DFT results

Compound & Case & Method & Remark & Charge state stable throughout the band gap of SnO [e] \\
\hline
interstitial H near the interface of amorphous Al2O3 on SnO(001) & 5.3 Å into the SnO from interface 2, bonded to 1 O at charge +1, bonded to 2 Sn at charge -1 & HSE06+D3(BJ) & one site in one model; shallow levels aren't counted & 1 \\